| compound | system | functional | switched charge density along c divided by two (Ps) [μC/cm²] |
|---|---|---|---|
| wurtzite-type AlN containing O at 6.25% of anion sites and charge-balancing cation vacancies at 2.08% of cation sites | (0001) film at +3% biaxial strain, Al47N45O3 cell, uniform polarization reversal through the layered hexagonal structure | r2SCAN | 116.7 |